Formula	Space group	Theory	Heat of formation [eV atom⁻¹]
ScTiMn4	P4/mmm, #123	PBEsol	-0.07